Compound  Symmetry  System  Functional  Remark  Result  experiment
TiCu  P6₃/mmc  -  SevenNet-l3i5 (machine-learned potential)  -  lowest optical phonon frequency at Γ (imaginary shown as negative) 69.29 cm-1  -
MoNbN2  P4/mmm  -  DFT (PBE)  -  lowest optical phonon frequency at Γ (imaginary shown as negative) -348.1 cm-1  -
Ni₃Au₃Sn₂  Amm2  -  PET-OMat-S (machine-learned potential)  doubtful: it relaxed to a cell whose proportions differ from the given one's by over 8%  lowest optical phonon frequency at Γ (imaginary shown as negative) 15.10 cm-1  -
ScCu2AlO4  P-3m1  -  DFT (PBE)  -  lowest optical phonon frequency at Γ (imaginary shown as negative) 62.14 cm-1  -
MoPt  P6̄m2  -  DFT (PBEsol)  -  lowest optical phonon frequency at Γ (imaginary shown as negative) 151.2 cm-1  -
RbNaMgF₄  P4/mmm  -  SevenNet-0 (machine-learned potential)  -  lowest optical phonon frequency at Γ (imaginary shown as negative) -117.6 cm-1  -
In₃PAs₂  Imm2  -  GFN1-xTB (tight binding)  -  lowest optical phonon frequency at Γ (imaginary shown as negative) 26.33 cm-1  -
VWO₅  I4mm  -  CHGNet 0.3.0 (machine-learned potential)  -  lowest optical phonon frequency at Γ (imaginary shown as negative) -215.8 cm-1  -
monoclinic nickel diphosphide  C2/c  biaxial ε_∥ = +1.6%, (100) plane  r2SCAN meta-GGA  -  lowest optical phonon frequency at Γ (imaginary shown as negative) 124.0 cm-1  -
HP3-silicon disulfide  -  -  PET-OMat-S (machine-learned potential)  -  lowest optical phonon frequency at Γ (imaginary shown as negative) 107.6 cm-1  -
InAl₃N₄  P3m1  -3.6% [0001] uniaxial strain, lateral dimensions fixed  PET-OMat-S (machine-learned potential)  -  lowest optical phonon frequency at Γ (imaginary shown as negative) 97.25 cm-1  -
ilmenite-type ZnGeO3  R-3  -  PET-MAD-S 1.6 (machine-learned potential)  -  lowest optical phonon frequency at Γ (imaginary shown as negative) 133.1 cm-1  -
RuCuAl  F-43m  +3% biaxial strain in the (111) plane  DFT (PBE)  -  lowest optical phonon frequency at Γ (imaginary shown as negative) 203.7 cm-1  -
ε-dititanium nitride  -  +3% [100] uniaxial strain, lateral dimensions fixed  DFT (PBE)  -  lowest optical phonon frequency at Γ (imaginary shown as negative) 83.31 cm-1  -
Cd₄SSeTe₂  Pm  ε_biax = +3% in the (001) plane, all other strains zero  Stillinger-Weber (force field)  -  lowest optical phonon frequency at Γ (imaginary shown as negative) 58.56 cm-1  -
SnGeS₂  Cm  -  DFT (PBE)  -  lowest optical phonon frequency at Γ (imaginary shown as negative) 73.09 cm-1  -
galena (lead(II) sulfide)  Fm3̄m  applied [001]–[110] shear of +2.4%  DFT (PBE)  -  lowest optical phonon frequency at Γ (imaginary shown as negative) 25.90 cm-1  -
HfZr2TiSi4  Pm  -  PET-OMat-S (machine-learned potential)  -  lowest optical phonon frequency at Γ (imaginary shown as negative) 125.1 cm-1  -
CdCl2  Fm-3m  -  PBE+D3(BJ)  -  lowest optical phonon frequency at Γ (imaginary shown as negative) 94.09 cm-1; ⟨ε_∞⟩ 4.337; n_avg (long-wavelength limit, mean over directions) 2.083; linear birefringence (e-ray index minus o-ray index) 0.000  CdCl2 (R-3m): refractive index 1.714 (at 589 nm, least principal value)
Ga₂SbBr  R3̄m  -  PET-MAD-S 1.6 (machine-learned potential)  -  lowest optical phonon frequency at Γ (imaginary shown as negative) -80.55 cm-1  -
RuNiSi₂  P4/mmm  under 1.5 GPa pressure  PET-OMat-S (machine-learned potential)  -  lowest optical phonon frequency at Γ (imaginary shown as negative) 111.1 cm-1  -
GeZnTe₂  R3̄m  -  DFT-LDA  -  lowest optical phonon frequency at Γ (imaginary shown as negative) 44.05 cm-1  -
GeSi₂C₃  P6₃mc  in the TiSi₂C₃ lattice  DFT (PBEsol)  -  lowest optical phonon frequency at Γ (imaginary shown as negative) 102.5 cm-1; ⟨ε_∞⟩ 7.581; n_avg (long-wavelength limit, mean over directions) 2.753; linear birefringence (e-ray index minus o-ray index) 0.091  -
Ag₃In₄Bi  Pm  -  PET-OMat-S (machine-learned potential)  -  lowest optical phonon frequency at Γ (imaginary shown as negative) 28.51 cm-1  -